Compound, Theory, Remark, Shortest bond from adsorbate Sc to surface Si [Å], Shortest bond from adsorbate Sc to surface Sc [Å], Shortest bond from adsorbate C to surface Sc [Å], Shortest bond from adsorbate H to surface Sc [Å], Longest Sc-C bond length within the adsorbate [Å], Longest C-C bond length within the adsorbate [Å]
Sc(cyclo[C(CH2)CHCHCHCH]) adsorbed on Sc/Si-terminated ScSi(010) (axes c < a < b), rev-vdW-DF2, the program warned about an electronic state, 2.61, 3.22, 2.44, 2.27, 2.60, 1.47